Simulation summary

am-InGaZnO4, O atom (neighbours Ga at 1.80 Å (which has 4 O), Ga at 1.98 Å (5 O), In at 2.15 Å (6 O)), defect-free, melt-quenched sample 6, broadened by 1 eV, energy scale aligned to the experimental peak of ZnO / LAK with a full core hole on r²SCAN geometries (remark: not checked against measurements; a learned potential made the glass) / O K-edge XAS peak cross-section (1st of 4 peaks) 0.93 Mb / oxygen K-edge photoabsorption cross section at peak 2 of 4 0.78 Mb / O K-edge absorption cross section at the 3rd of 4 peaks 0.69 Mb / σ_peak (O K-edge, peak 4 of 4) 0.42 Mb
a-InGaZnO (In:Ga:Zn = 1:1:2), O atom (neighbours Ga at 1.89 Å (which has 4 O), Zn at 1.99 Å (4 O), In at 2.07 Å (5 O), Zn at 2.29 Å (5 O)), defect-free, melt-quenched sample 1, broadened by 1 eV, energy scale aligned to the experimental peak of ZnO / LAK with a full core hole on r²SCAN geometries (remark: not checked against measurements; a learned potential made the glass) / O K-edge XAS peak cross-section (1st of 4 peaks) 0.65 Mb / oxygen K-edge photoabsorption cross section at peak 2 of 4 0.88 Mb / O K-edge absorption cross section at the 3rd of 4 peaks 1.07 Mb / σ_peak (O K-edge, peak 4 of 4) 0.35 Mb
am-Ga2O3, O atom (neighbours Ga at 1.85 Å (which has 5 O), Ga at 1.94 Å (5 O), Ga at 2.00 Å (5 O)), defect-free, melt-quenched sample 3, broadened by 1 eV, energy scale aligned to the experimental peak of ZnO / r²SCAN with a full core hole (remark: not checked against measurements; a learned potential made the glass) / O K-edge peak absorption cross section (single peak) 1.40 Mb